Formula	Space group	System	Theory	Result	lab value
TlAuCl4 (thallium tetrachloroaurate)	I41/a	-	r2SCAN+rVV10	ρ_calc 5.44 g/cc; E_hull (compound itself excluded from the hull) 55 meV/atom; cohesive energy per atom 2.64 eV/atom	-
platinum zirconium selenide Pt2ZrSe6	P-3m1	temperature: 300	Boltzmann equation in r2SCAN+rVV10	r2SCAN BTE lattice thermal conductivity at 300 K, averaged over x, y and z 29.42 W/(m·K); κ_lat along the lowest-conductivity axis (T = 300 K, BTE, r²SCAN) 0.95 W/(m·K); fraction of the phonon thermal conductivity carried by interband tunneling at 300 K (r2SCAN BTE) 0.0 %	-
CsBF4	F-43m	-	LDA	ρ_calc 3.65 g/cc	CsBF4 (barite type, Pnma): density = 3.305 g/cm³
sodium tin iodide Na2SnI4	Fmmm	-	r2SCAN	formation energy per atom -1.07 eV/atom	-
thallium lead bromide TlPbBr3	Cmcm	-	HSE06	calculated band gap 3.12 eV	-
Ga5Te6Cl3	Pm	-	r2SCAN+rVV10	formation energy per atom -0.67 eV/atom	-
ordered Sr0.5Ca0.5SnO3	Imm2	-	r2SCAN	electron band mass 0.37 m_0	-
calcium bismuth hydride CaBiH	P4/nmm	-	r2SCAN	ρ_calc 6.17 g/cc; E_hull (compound itself excluded from the hull) 98 meV/atom; cohesive energy per atom 2.82 eV/atom; D(EF) 0.17 per eV per atom	-
lanthanum scandium oxide La13Sc11O36	P-1	-	r2SCAN	calculated band gap 4.38 eV	-
La12Sn4C3	Im-3m	-	r2SCAN	net spin moment 0.07 μB per atom	-
Zn14As2S17	Cm	-	G0W0@r2SCAN, before the exciton	calculated fundamental gap from G0W0 without electron–hole interaction 2.65 eV	-
zirconium lead carbide Zr2PbC	P63/mmc	-	PBEsol	electron-phonon resistivity at 300 K 17.9 μΩ·cm	-